When trigonal HfPtS2Se2 (P3m1, #156) is calculated with r2SCAN+D3(BJ), the hole mass (harmonic mean over directions) is 1.490 m_e.
When cubic Ta (Im-3m, #229) is calculated with PW91, the density of states within about 0.2 eV of the Fermi level is 1.367 states/eV per atom and the mean Fermi velocity is 5.870 10⁵ m/s.